DFT results

Within ωB97M-V/SMD//B3LYP-D4, the first transition state in the aqueous cleavage of the W-O bond of WO2(OH)-OWO2OH (a cluster model of WO3) by HF2⁻ (2 further explicit waters, etchant at 1 mol/L, a path on which the metal first binds the new group; at this point: W-F forms) is found to have a Wiberg bond order (WBO) of the tungsten–oxygen bond to the leaving group of 0.97, a net atomic charge of the tungsten centre from intrinsic atomic orbitals of 2.12 e, a charge of the departing O atom in the intrinsic atomic orbital basis of -0.82 e and a Wiberg bond order of the W–F bond being formed of 0.05.

Within ωB97M-V/SMD//B3LYP-D4, TS2 (WO₂(OH)-OWO₂OH + HF, W–O cleavage, WO₃ cluster model, aq.) (6 further explicit waters, etchant at 1 mol/L, a path on which the metal first binds the new group; at this point: H transfer) is found to have a Wiberg bond order (WBO) of the tungsten–oxygen bond to the leaving group of 0.36, a net atomic charge of the tungsten centre from intrinsic atomic orbitals of 2.11 e and a charge of the departing O atom in the intrinsic atomic orbital basis of -0.88 e.